Compound & Theory & Remark & Activation barrier relative to the adsorbed reactant [eV] \\
\hline
dissociation step *CHC → *CH + *C on the (110) facet of Mo & r2SCAN+rVV10//rev-vdW-DF2 & the same calculation in rev-vdW-DF2 missed its lab check & 1.32 \\